{"compound": "H₂O* → OH* + H* on Mo(110) precovered with 4.5 N(CH₃)₂/nm²", "system": "cell cross-section 1.12 nm^2", "method": "harmonic transition-state theory on RPBE//rev-vdW-DF2", "remark": "the layer rearranges into a higher form than its reference, and a lower one may exist; the reactant is unbound in this method, so this means little", "log10 of the forward rate constant in s⁻¹ (200 °C)": 7.3, "log10 of the forward rate constant in s⁻¹ (300 °C)": 8.1, "log10 of the forward rate constant in s⁻¹ (400 °C)": 8.7}